Computed values

At the revTPSS level, PbGaAlO4 [P4/nbm] (remark: doubtful: it includes the strain energy of another functional's geometry) shows an E_form of -1.9 eV per atom. According to r2SCAN+D4, Rb5H4Cl [Immm, no. 71] (remark: doubtful: it includes the strain energy of another functional's geometry) has an E_form of -0.7 eV per atom. According to DFT-PBEsol, Ta8CoSi3 [P422, no. 89] has an E_form of -0.5 eV per atom. According to DFT (LDA), ordered Zr0.5Ti0.5NiGe2 [P4mm, no. 99] (remark: doubtful: it includes the strain energy of another functional's geometry) has an E_form of -0.6 eV per atom. According to DFT-HSE06, Lu2SiSe [P4/mmm, no. 123] (remark: doubtful: it includes the strain energy of another functional's geometry) has an E_form of -1.4 eV per atom. At the PET-OMAD-S (machine-learned potential) level, ordered Hf0.5Zr0.5AgCuAl [P-4m2, no. 115] shows an E_form of -0.2 eV per atom. According to SevenNet-0+D3(BJ) (machine-learned potential), ordered BeSnP1.5As0.5 [C2, no. 5] has an E_form of -0.2 eV per atom. According to PET-MAD-S 1.6 (machine-learned potential), Ca4ClF7 [Pm, no. 6] has an E_form of -4.0 eV per atom. According to LAK, MgCd3SeTe3 [Pm] (remark: doubtful: it includes the strain energy of another functional's geometry) has an E_form of -0.7 eV per atom. According to MS-B86bl, Pb2CuS3 [Immm] has an E_form of -0.2 eV per atom. At the TPSS level, HfZrMoPt [P4mm, no. 99] shows an E_form of -0.6 eV per atom. At the vdW-DF level, AlGeTe2 [R-3m, no. 166] shows an E_form of -0.2 eV per atom.